First-principles data

| Formula | Symmetry | Case | Functional | Remark | Surface energy σ [J/m^2] |
|---|---|---|---|---|---|
| BaCu2P4 (010) | No. 70 | 5.0 Å slab | HSE12s | doubtful: it includes the strain energy of another functional's geometry | 0.65 |
| InGa4As3Sb2 (11-20) | No. 160 | 6.3 Å slab | DFT (PBEsol) | - | 0.59 |
| Sc2Cu2Sn | P4/mbm | (101) surface, 9.3 Å film | DFT-LDA | doubtful: it includes the strain energy of another functional's geometry | 1.88 |
| scheelite-type LuVO4 (101) | No. 88 | 13.5 Å slab | PET-MAD-S 1.6 (machine-learned potential) | - | 1.15 |